Relaxed structures from a DFT study of the reaction SiH3CH3* → SiH2CH3* + H* on Si-terminated NiSi2(111) precovered with 7.8 CO per nm²

They can include metastable forms and reference structures, such as a clean host or a free molecule. Learned potentials proposed many of the starting structures, and made any amorphous part.

A slab (C9Ni36O9Si72), relaxed in rev-vdW-DF2 with the first 54 atoms held:
126
Lattice="11.5344 0 0 -5.7672 9.9891 0 0 0 30" pbc="T T F"
Si 0 2.22 6
Si 3.845 2.22 6
Si 7.69 2.22 6
Si -1.922 5.55 6
Si 1.922 5.55 6
Si 5.767 5.55 6
Si -3.845 8.879 6
Si 0 8.879 6
Si 3.845 8.879 6
Ni 1.922 1.11 6.785
Ni 5.767 1.11 6.785
Ni 9.612 1.11 6.785
Ni 0 4.44 6.785
Ni 3.845 4.44 6.785
Ni 7.69 4.44 6.785
Ni -1.922 7.769 6.785
Ni 1.922 7.769 6.785
Ni 5.767 7.769 6.785
Si 0 0 7.57
Si 3.845 0 7.57
Si 7.69 0 7.57
Si -1.922 3.33 7.57
Si 1.922 3.33 7.57
Si 5.767 3.33 7.57
Si -3.845 6.659 7.57
Si 0 6.659 7.57
Si 3.845 6.659 7.57
Si 1.922 1.11 9.139
Si 5.767 1.11 9.139
Si 9.612 1.11 9.139
Si 0 4.44 9.139
Si 3.845 4.44 9.139
Si 7.69 4.44 9.139
Si -1.922 7.769 9.139
Si 1.922 7.769 9.139
Si 5.767 7.769 9.139
Ni 0 0 9.924
Ni 3.845 0 9.924
Ni 7.69 0 9.924
Ni -1.922 3.33 9.924
Ni 1.922 3.33 9.924
Ni 5.767 3.33 9.924
Ni -3.845 6.659 9.924
Ni 0 6.659 9.924
Ni 3.845 6.659 9.924
Si 0 2.22 10.709
Si 3.845 2.22 10.709
Si 7.69 2.22 10.709
Si -1.922 5.55 10.709
Si 1.922 5.55 10.709
Si 5.767 5.55 10.709
Si -3.845 8.879 10.709
Si 0 8.879 10.709
Si 3.845 8.879 10.709
Si 7.685 0.013 12.292
Si -1.861 3.335 12.285
Si 1.968 3.301 12.271
Si 5.81 3.335 12.281
Si 0.023 6.644 12.278
Si -3.815 6.673 12.276
Si 3.856 6.651 12.265
Si -1.9 9.963 12.287
Si 5.773 9.967 12.272
Ni 5.795 5.572 13.03
Ni 3.815 8.87 13.018
Ni 0.062 2.18 13.08
Ni 3.898 2.197 13.059
Ni 7.75 2.26 13.066
Ni 1.95 5.521 13.05
Ni -1.908 5.572 13.1
Ni 0.014 8.847 13.108
Ni -3.845 8.882 13.083
Si 5.827 1.106 13.823
Si 9.65 1.091 13.83
Si 0.026 4.415 13.814
Si 3.894 4.426 13.787
Si 5.739 7.785 13.821
Si 1.996 1.097 13.883
Si 7.699 4.484 13.89
Si 1.937 7.723 13.891
Si -1.925 7.784 13.936
Si 0.16 2.117 15.438
Si 3.893 2.191 15.442
Si 7.809 2.313 15.401
Si 2.008 5.437 15.403
Si -1.824 5.517 15.437
Si 5.808 5.56 15.406
Si -3.895 8.873 15.443
Si 3.736 8.888 15.375
Si 0.079 8.839 15.472
Ni 5.914 1.123 16.111
Ni 0.064 4.342 16.128
Ni 3.948 4.392 16.084
Ni 5.683 7.791 16.119
Ni 9.662 1.111 16.154
Ni 2.042 1.043 16.335
Ni 7.738 4.514 16.335
Ni 1.922 7.655 16.3
Ni -1.947 7.778 16.351
Si 4.002 0.024 16.875
Si 5.817 3.303 16.878
Si 0.093 6.471 16.901
Si 3.879 6.581 16.88
Si 7.603 6.732 16.881
Si -1.738 3.227 16.952
Si 2.029 3.359 17.023
Si 5.668 9.919 16.964
Si 7.782 0.416 17.221
C 1.914 8.6 18.036
C 1.261 0.586 18.137
C 8.589 4.13 18.112
C -1.17 7.225 18.116
C 4.447 0.316 18.645
C 7.116 7.03 18.649
C 5.611 3.395 18.699
C 3.907 6.239 18.69
C 7.777 1.393 18.893
O 8.443 4.494 19.233
O 1.817 8.303 19.185
O 1.582 0.673 19.273
O -1.429 7.326 19.267
O 4.704 0.431 19.762
O 5.491 3.522 19.843
O 3.994 6.07 19.829
O 6.875 7.251 19.753
O 7.789 1.345 20.047
